Calculated properties

In4GaAs5 (11-20) [R3m] by r²SCAN -> valence band maximum below the vacuum level 5.12 eV
Zn2PtO4 [Imma] by r²SCAN -> magnetic moment per atom 0.00 μB per atom
LaPt3Au2 [R3m] by r²SCAN -> density 16.32 g/cm³, E_compound − E_competing phases 7 meV per atom, cohesion energy 5.38 eV per atom, total DOS at the Fermi energy 0.39 per eV per atom
Na2ZnSi5 [I-42d] by HSE -> calculated direct gap E_g^dir 1.39 eV
Nb3VO6(SO4)4 [P-1] by r²SCAN+rVV10 -> shear modulus G 19 GPa, E 47 GPa
Zr2AlN [Pmmn], neutral N vacancy, N-rich by r²SCAN -> ΔE_f 3.42 eV
Na2SO3 [P-3] by r²SCAN -> E_ST (hole) 1.33 eV, separation between the STH level and the top of the valence band 3.09 eV
FeRuIrGe [F-43m] by r²SCAN, from the Fermi surface -> average unscreened plasma frequency 4.14 eV